## ZrBrCl, Se(Cl) defect in a sheet, with 8.33% selenium
HSE06 results
remark: doubtful
electron affinity: 3.9 eV

## (100)-oriented tetragonal Ag2CdGeS4 surface (space group I-42m, #121), slab thickness = 8.4 Å
HSE12 results
electron affinity: 5.1 eV

## (11-20)-oriented rhombohedral FrICl2 surface (space group R-3m, #166), slab thickness = 9.5 Å
HSE06 results
electron affinity: 3.2 eV

## monoclinic InGa2Te3 (space group Cm, #8), 2D slab, layer count 1
PBEsol+D3 results
electron affinity: 3.4 eV

## Pb5S3Se2 (space group I4/mmm), (110) surface, 6.0 Å film
HSE06 results
electron affinity: 2.7 eV

## BiSeBr (space group P63mc), sheet, 2 layers
PBEsol+D3(BJ) results
remark: doubtful
electron affinity: 5.1 eV

## (001)-oriented monoclinic AgAs2 surface (space group P2_1/c, #14), slab thickness = 15.4 Å
r2SCAN results
electron affinity: 4.8 eV

## (110)-oriented zircon-type DyAsO4 surface, slab thickness = 5.0 Å
SOGGA results
electron affinity: 5.9 eV

## Cs2SiH2F4 (space group C2/m), (010) surface, 8.8 Å film
r²SCAN-L results
electron affinity: 1.5 eV

## PbCd2Se3 (space group C2/c), (010) surface, 18.5 Å film
r²SCAN+rVV10 results
electron affinity: 4.1 eV

## (101)-oriented tetragonal CuSO4 surface (space group P-42c, #112), slab thickness = 7.9 Å
PBEsol results
electron affinity: 6.9 eV

## trigonal Mg2SeI2 (space group P-3m1, #164), 2D slab, number of layers: 2
HISS+SOC results
electron affinity: 3.2 eV

## (11-20)-oriented rhombohedral YAlCO surface (space group R-3m, #166), slab thickness = 8.6 Å
r²SCAN+D3(BJ)-ATM results
electron affinity: 2.3 eV

## (100)-oriented orthorhombic CdHg2S3 surface (space group Imm2, #44), slab thickness = 10.4 Å
HSE06 results
electron affinity: 4.6 eV

## (11-20)-oriented rhombohedral Mg2Cd3S4Te surface (space group R3m, #160), slab thickness = 8.3 Å
LDA results
electron affinity: 4.4 eV

## (010)-oriented monoclinic ordered CdS0.75Te0.25 surface (space group Cm, #8), slab thickness = 4.2 Å
PBEsol results
electron affinity: 3.6 eV

## (100)-oriented monoclinic Zr2N2O surface (space group C2/m, #12), slab thickness = 15.6 Å
HSE06 results
electron affinity: 2.2 eV

## (001)-oriented tetragonal ScAgTe2 surface (space group P-42_1m, #113), slab thickness = 18.2 Å
r2SCAN results
electron affinity: 4.3 eV

## (010)-oriented monoclinic BaCF surface (space group C2/m, #12), slab thickness = 8.7 Å
HSE06 results
electron affinity: 0.8 eV

## (110)-oriented tetragonal Pb3SnSe4 surface (space group P4/mmm, #123), slab thickness = 6.1 Å
LDA results
electron affinity: 3.4 eV

## (010)-oriented monoclinic BaCaC2O6 surface (space group P2_1/m, #11), slab thickness = 5.2 Å
HISS results
electron affinity: 1.6 eV

## (001)-oriented monoclinic RbSnCl2I surface (space group P2_1/m, #11), slab thickness = 8.2 Å
PBEsol results
electron affinity: 3.0 eV

## (11-20)-oriented trigonal RbCrVCl6 surface (space group P312, #149), slab thickness = 9.3 Å
PBEsol results
electron affinity: 4.8 eV

## monoclinic CdClI (space group P2_1/m, #11), 2D slab, layer count 1
PBEsol+D3 results
electron affinity: 3.6 eV